Simulation summary

When cleavage through a sheet of Ni on Ru sites in the (0001) plane of Ru (ruthenium) (space group P6$_{3}$/mmc, hexagonal) (Ni coverage 3.95 atoms nm⁻² or 1 per 4 primitive 1×1 cells, no net cell charge, cleavage through a 2.13 Å interlayer gap) is calculated with DFT-r2SCAN (remark: not checked against measurements), the change in unrelaxed cleavage energy per Ni atom with respect to the pristine crystal is -0.61 eV, the critical cleavage stress σ$_{c}$ for rigid separation is 37.4 GPa and the peak traction change Δσ$_{max}$/σ$_{max}$,0 relative to the pure crystal is -5.5 %.
We ran PBEsol on rescaled r²SCAN geometries on cleavage through a sheet of Ni on Co sites in the (111) plane of CoSi$_{2}$ (cobalt disilicide) (space group Fm-3m, cubic) (CaF2-type structure, Ni areal density 2.05 nm⁻² or 1 per 4 in-plane primitive cells, neutral supercell, cut between layers spaced 1.53 Å, Si outermost on both faces) (remark: not checked against measurements) and found that its change in unrelaxed cleavage energy per Ni atom with respect to the pristine crystal is -0.21 eV, its ideal cleavage strength (rigid separation, estimated at the opening where the r2SCAN stress peaks) is 28.8 GPa and its relative shift of the maximum traction from the pure-crystal value, estimated at the opening of maximum traction in r2SCAN is -1.1 %.